Computed values

| Compound | System | Theory | Remark | Bader charge of the reacting Ru atom at the transition state [e] | Bader charge of the reacting C atom at the transition state [e] | Bader charge of the reacting H atom at the transition state [e] |
|---|---|---|---|---|---|---|
| Ru (0001), bare | reaction BuPO3H2 → C4H10O3P* + H* (by C-H scission; BuPO3H2 = butylphosphonic acid), 1.01 nm² of surface per supercell | r2SCAN+rVV10 | crowded by its periodic images | 0.00 | -0.88 | 0.01 |